[PBEsol ΔSCF on r2SCAN+rVV10 geometries] bare Ru(0001), Si atom (in C4H10NSi; bonded to H and N, and to 3 Ru of the surface) of reacted SiH3(NEt2) (split into C4H10NSi (on Ru) and 3 × H (on Ru)), coverage 0.99 per nm² (remark: its lab check passed, but had no case like this; other products may be lower): Si 2p3/2 XPS peak position on a Fermi-referenced binding-energy scale calibrated with one measured line = 99.42 eV
[PBEsol] atom of cobalt in place of silicon at the coincidence boundary between (0001)-oriented titanium and the Si-terminated (111) face of CoSi2, area per antisite 0.86 nm², commensurate at 7:12 surface cells, twist angle of 10.9°, in-plane strains of -2.2% and -2.2% in Ti (remark: not checked against measurements; an idealized interface, with no sites tried inside the Ti; the partner has distorted; the interface was relaxed in a higher electronic state): E_seg at the most stable segregation site, relative to a substitutional site in bulk CoSi2 (negative if bound) = -0.23 eV
[r2SCAN+rVV10//rev-vdW-DF2] cyclo[CH(O)CHCHCHCH] adsorbed on Mo(111) (remark: the same calculation in rev-vdW-DF2 missed its lab check): reaction energy to form it from the gases H2O, CH4 and H2 = 4.23 eV
[HSE06] 4H-SiC (P63mc), interstitial B, 4H polytype, charge +2, spin 1/2, about C3v symmetry, nucleus: C with 4 Si at 1.88 to 1.90 Å, 4.22 Å from the atom with the most spin, mean of 3 alike: isotropic ¹³C hyperfine coupling constant = 24.7 MHz, ¹³C anisotropic hyperfine parameter b (A∥ = a + 2b) = 2.45 MHz, spin-up minus spin-down electron count in the atom's Voronoi cell = 0.025 electrons, site-projected net spin of s character (PAW sphere) = 0.004 electrons, spin-up minus spin-down p occupation in the atom's PAW sphere = 0.013 electrons
[ωB97M-V//ωB97X-D3(BJ)] gas-phase dissociation Ir(C5Me5)(CO)2 → Ir(CO)2 + C5Me5 (remark: not checked against measurements): bond dissociation energy D_0 = 4.07 eV
[RPBE//r2SCAN+rVV10] hydroxylated α-cristobalite SiO2(101) with 4.9 single silanols per nm², reaction O-HfI3* + H2O + H2O → O-HfI2(OH)* + HI + H2O (co-reactant's ligand exchange; following O-H* + HfI4 → O-HfI3* + HI; the grafted Hf is bonded to one O and one OH of the surface), lateral cell area of 1.63 nm² (remark: not checked against measurements): energy of co-adsorbing both molecules ahead of reaction (negative when bound) = -0.73 eV, net reaction energy including product desorption, from separated reactants to separated products = -0.04 eV
[HSE06+rVV10 on r2SCAN+rVV10 geometries] one Ti atom on free-standing pristine monolayer 1H-WSe2 (remark: the same calculation in r2SCAN+rVV10 missed its lab check; a lower state that displaces an atom of the sheet isn't counted): adsorption energy at the most stable site, relative to the isolated atom (positive = bound) = 1.72 eV
[PBEsol] diamond cubic Si (Fd-3m), B on Si's site next to a vacancy of Si, in the lowest form on its migration path (remark: a rival form or path lies close; the same calculation in r2SCAN missed its lab check): V_rel (q = 0) = -27.0 Å^3
[BEEF-vdW on rescaled rev-vdW-DF2 geometries] one carbon atom incorporated substitutionally on the tantalum sublattice 3.7 Å beneath the epsilon-TaN(10-11) surface terminated by nitrogen, C displaced from the lattice site after relaxation (remark: the same calculation in rev-vdW-DF2 missed its lab check on pure metals; metastable, as a structure with a displaced host atom lies over 1 eV lower): substitution energy of C for Ta (C referenced to gas-phase CH4 minus 2 H2, Ta to solid Ta) = 8.13 eV
[optB88-vdW//r2SCAN+rVV10] amorphous HfO2 surface with an OH density of 6.7 nm⁻², reaction [C2H2N3]* + Hf(NMe2)4 → NMe2* + [C2H2N3]Hf(NMe2)3* (Hf(NMe2)4 = tetrakis(dimethylamido)hafnium) at a full inhibitor layer of 1,2,4-triazole (bound by triazole + OH* → C2H2N3* + H2O; 4.2 per nm²), slab cell with a surface area of 1.19 nm² (remark: not checked against measurements; one patch of a glass that a learned potential made): reaction energy before product desorption, relative to the separated reactants = -1.24 eV
[RPBE] atomic Cl adsorbed on bare Pt(111), coverage 0.94 per nm²: shortest bond from adsorbate Cl to surface Pt = 2.52 angstrom
[harmonic transition-state theory on r2SCAN+rVV10//rev-vdW-DF2] surface reaction MoO2Br2_ads + Si_ads → MoO2Br_ads + SiBr_ads on Si-terminated tetragonal MoSi2(112) (remark: the same calculation in rev-vdW-DF2 missed its lab check on barriers; the surface itself rearranges): base-10 logarithm of the per-site reverse rate constant in s⁻¹ at 300 °C and unit coverages = -2.2
[r2SCAN] amorphous indium gallium oxide with an atomic In:Ga ratio of 2:1, Ga atom (bonded to 4 O; 3.60 Å from the defect) at an O vacancy holding two H (charge +2; as one H on metal and a hydroxyl; the missing O was bonded to 3 In and 1 Ga; nearest metals In at 2.1 Å, Ga at 2.1 Å, In at 2.4 Å, In at 2.6 Å and In at 3.3 Å) (remark: not checked against measurements; a learned potential made the glass; without the cell's charged background, about 0.2 eV higher per unit of positive charge; with the core hole its sign may differ): initial-state ΔBE(Ga 1s) vs. the Ga mean in the defect-free film = 0.26 eV, ΔEB(Ga 1s, initial state) with respect to the same site in the defect-free cell = -0.01 eV
[r2SCAN + SOC + Boltzmann transport with a constant mean free path] MgIr2 (P63/mmc), r2SCAN structure (remark: the same calculation in r2SCAN missed its lab check): 295 K ordinary Hall coeff. (low field, B along a, − for electrons, + for holes) = 0.087 ×10⁻¹⁰ m³/C, low-field ordinary Hall coefficient RH at 295 K for B ∥ c = 4.13 ×10⁻¹⁰ m³/C, ordinary ⟨RH⟩ (295 K, B → 0, orientation average) = 1.43 ×10⁻¹⁰ m³/C
[r2SCAN + SOC + Boltzmann transport with a constant mean free path] Y2Ir3Ge5 (Ibam, no. 72), relaxed using the r2SCAN functional, c the shortest axis and b the longest (remark: not checked against measurements): relative resistivity change in a transverse magnetic field (orbital effect, averaged over three axes, B times mean free path of 100 T nm) = 3.4 %, relative resistivity change in a transverse magnetic field (orbital effect, averaged over three axes, B times mean free path of 1000 T nm) = 83 %, orbital LMR at B × MFP = 100 T nm (mean of three axes) = 1.4 %, orbital LMR at B × MFP = 1000 T nm (mean of three axes) = 23 %
[HSE06 on r2SCAN geometries] amorphous In-Ga-Zn oxide (In:Ga:Zn = 1:2:1), O atom (neighbours Ga at 1.83 Å (which has 4 O), Ga at 1.87 Å (4 O), Zn at 1.97 Å (4 O); 2.59 Å from the defect) at interstitial H (charge 0; as H on metal; nearest metals Zn at 1.9 Å, Ga at 2.7 Å, Ga at 3.0 Å, Ga at 3.2 Å and Zn at 3.4 Å) (remark: a learned potential made the glass; the structure isn't a minimum in HSE06; this form is never the stable one in HSE06): spin-up minus spin-down s-electron count in the atomic PAW sphere = 0.004 electrons, on-site p spin magnetisation within the PAW radius = 0.029 electrons